formula, space group, case, lab value, functional, result
delafossite AgInO2, R-3m, +1.2% uniaxial strain along [1-100], -, HSE06, lowest optical phonon at the zone centre (negative if imaginary) 81.99 cm⁻¹
CsCl-type LiPd, -, +1% biaxial strain in the (111) plane, -, PBEsol, lowest optical phonon at the zone centre (negative if imaginary) 380.0 cm⁻¹
Ru₂Cu, "P-6m2, #187", on the lattice of Ru2Rh, -, r2SCAN, lowest optical phonon at the zone centre (negative if imaginary) 56.26 cm⁻¹
In₄BAs₂PSb₂, "Cm, #8", -2.4% biaxial strain in the (001) plane, -, PBEsol, lowest optical phonon at the zone centre (negative if imaginary) 19.84 cm⁻¹
AlB₂PAs₂, "Imm2, #44", at 15 GPa, -, r2SCAN, lowest optical phonon at the zone centre (negative if imaginary) 140.9 cm⁻¹; mean lattice thermal conductivity at 300 K 138.1 W/(m K); mean lattice thermal conductivity at 300 K with a single isotope of each element 139.4 W/(m K)
GaAl3N4, C2/m, at 4 GPa, -, PBEsol, lowest optical phonon at the zone centre (negative if imaginary) 199.0 cm⁻¹; mean lattice thermal conductivity at 300 K 28.15 W/(m K); mean lattice thermal conductivity at 300 K with a single isotope of each element 28.36 W/(m K)
TaSn₃S₅Se₃, "Pm, #6", on the lattice of VSn3S5Se3, -, r2SCAN+rVV10, lowest optical phonon at the zone centre (negative if imaginary) 36.70 cm⁻¹
beta-yttrium disilicate, -, +1.5% biaxial strain in the (100) plane, "unstrained Y2Si2O7 (phase not stated): refractive index = 1.744 (at 589 nm, greatest principal value)", r2SCAN+D3(BJ), lowest optical phonon at the zone centre (negative if imaginary) 112.8 cm⁻¹; mean electronic relative permittivity 3.049; long-wavelength refractive index (mean over directions) 1.746
AgNi2AlO4, I-42m, +2.4% biaxial strain in the (110) plane, -, SevenNet-l3i5 (machine-learned potential), lowest optical phonon at the zone centre (negative if imaginary) 51.85 cm⁻¹
GeAs₂Te₄, "R-3m, #166", -1.2% biaxial strain in the (0001) plane, -, rVV10, lowest optical phonon at the zone centre (negative if imaginary) -59.36 cm⁻¹
TiMo₂TaSi₄, "Pmm2, #25", -1.5% uniaxial strain along [010], -, r2SCAN, lowest optical phonon at the zone centre (negative if imaginary) 29.32 cm⁻¹
MgCu₂SiSeTe₃, "Cm, #8", +0.75% biaxial strain in the (001) plane, -, HSE06, lowest optical phonon at the zone centre (negative if imaginary) 52.70 cm⁻¹
magnesium orthosilicate (Mg₂SiO₄), "P-3m1, #164", +3% biaxial strain in the (0001) plane, "unstrained Mg2SiO4 (forsterite, Pnma): size of the birefringence = 0.035 (at 589 nm, gamma minus alpha); unstrained Mg2SiO4 (olivine): refractive index = 1.651 (at 589 nm, mean index)", r2SCAN+D3(BJ)-ATM, lowest optical phonon at the zone centre (negative if imaginary) 163.0 cm⁻¹; mean electronic relative permittivity 2.694; long-wavelength refractive index (mean over directions) 1.641; birefringence (extraordinary less ordinary index) 0.013
Ba₂Cu₃AgO₄, "C2/m, #12", at 4.5 GPa, -, r2SCAN, lowest optical phonon at the zone centre (negative if imaginary) 18.56 cm⁻¹
SiGe₇, "P-4m2, #115", -1% uniaxial strain along [110], -, PET-OMAD-S (machine-learned potential), lowest optical phonon at the zone centre (negative if imaginary) 67.11 cm⁻¹
SrAuZn₂Sn, "I4mm, #107", -, -, WC, lowest optical phonon at the zone centre (negative if imaginary) 54.01 cm⁻¹